DFT results

crystal & symmetry & system & method & remark & specific surface energy [J/m^2] \\
\hline
Ti4CrN5 & I4/mmm & (001) surface, 10.4 Å film & DFT (PBEsol) & not the ground state & 1.61 \\
SnIn₄Te₅(001) surface & I4/mmm & film thickness 15.5 Å & r2SCAN+SOC & doubtful: it includes the strain energy of another functional's geometry & 0.22 \\
orthorhombic VBiO₄(010) surface & - & film thickness 5.9 Å & DFT (PBEsol) & - & 0.31 \\
CuMgP(101̄0) surface & P6₃mc & film thickness 13.7 Å & MS0 & doubtful: it includes the strain energy of another functional's geometry & 1.22 \\